AlH2(N(CH3)3)/Al3Ti(110) (Al-terminated) | RPBE//rev-vdW-DF2 (remark: the same calculation in rev-vdW-DF2 missed its lab check) | reaction energy to form it from solid aluminum and gaseous CH4, NH3 and H2: 2.62 eV
the gas-phase oxidative addition Rh(CH2CHCH2)(CO)2 + CH3CH2I → Rh(CH2CHCH2)(C2H5)I(CO)2 | PW6B95-D3(BJ)//ωB97X-D3(BJ) (remark: the same calculation in ωB97M-V missed its lab check on activation energies; backside and radical paths weren't searched) | activation enthalpy ΔH‡ at 298 K for the singlet pathway from isolated reactants: 135.1 kJ/mol